Computed values

r2SCAN predicts that HgTe (space group P3221) has a unit-cell parameter a of 4.685 Å and a c lattice constant of 10.41 Å.